Simulation summary

formula & space group & experiment & theory & remark & result \\
\hline
CoGaMg & P4/nmm, no. 129 & - & PBEsol+DMFT & - & highest long-lived on-site d-electron moment in the paramagnetic (PM) phase 0.112 μ_B; highest instantaneous on-site magnetic moment of the d electrons 1.362 μ_B; mass enhancement factor 1.272 \\
Cu$_3$In$_2$ & Cmce, no. 64 & - & DFT-LDA & doubtful: it includes the strain energy of another functional's geometry & energy relative to the P$\bar{3}$m1 phase 8.75 meV per atom \\
Bi2WO6 & C2/m & Bi2WO6 (Pca21): density 9.5 g/cm³ & GGA-PBEsol & - & cell parameter a 16.18 Å; b-axis length 3.808 Å; cell length c 8.214 Å; density 9.357 g/cm^3; avg. NN distance r$_{NN}$ 2.058 Å; conventional unit-cell parameter β 101.8 ° \\
Ba$_4$Bi$_3$LiO$_{12}$ & Im$\bar{3}$m, no. 229 & - & evGW@r2SCAN & - & computed band gap 2.50 eV \\
BaRb$_2$S$_4$Zn$_2$ & P1, no. 1 & - & r²SCAN & - & mean atomic volume 29.0 Å3/atom \\
AgGa$_6$Sn & Amm2, no. 38 & - & MACE-MPA-0 (machine-learned potential) & - & mean atomic volume 20.0 Å3/atom \\
Mn$_5$Pd & P$\bar{6}$2m, no. 189 & - & GGA-PBEsol & - & mean atomic volume 11.0 Å3/atom \\
W2ZnC & R-3m & - & SevenNet-0 (machine-learned potential) & doubtful: it relaxed to a cell whose proportions differ from the given one's by over 8% & stiffness matrix element C44 43.57 GPa; Poisson's ratio (Hill) 0.389; longitudinal wave velocity of the polycrystalline aggregate 5.040 km/s; isotropic aggregate V$_S$ 2.152 km/s; Debye temperature (elastic) 304.4 K \\